Simulation summary

LDA gives a B1 ZrN(001) slab (11.5 Å thin film) a work function of 2.7 eV. Measurements on ZrN (Fm-3m) find a work function of 3.9 eV.
r2SCAN gives a neutral H monovacancy (VH) (site 1 of 3) in Ba2H6CoO6 [No. 14] (30-atom supercell) a calculated gap between filled and empty levels of 0.888 eV.